Simulation summary

Hf2Se3 (C2/c) by r2SCAN → hyperbolic bandwidth 0.42 eV, average interband contribution to Im(ε) in the 800–2500 nm range 12
NiTe (nickel(II) telluride) (R3m) by r2SCAN → hyperbolic bandwidth 0.00 eV, average interband contribution to Im(ε) in the 800–2500 nm range 34
Tl2Po5 (C2/m) by r2SCAN+rVV10 → hyperbolic bandwidth 0.63 eV, average interband contribution to Im(ε) in the 800–2500 nm range 21
CaYPdAu (Amm2) by r2SCAN → hyperbolic bandwidth 0.00 eV, average interband contribution to Im(ε) in the 800–2500 nm range 34